Computed values

DFT (r2SCAN) gives interstitial C at the asymmetric 53-degree grain boundary (12 -10 -2 3)/(-4 -6 10 13) in hcp Ru (site ranked 2 of 123 from the most stable by a learned potential, 0.77 solute atoms per nm²) a d_min(C-Ru) of 2.02 Å, a QTAIM (Bader) atomic charge of the C solute of -0.81 e and a Voronoi cell volume of the C solute of 10.0 Å^3.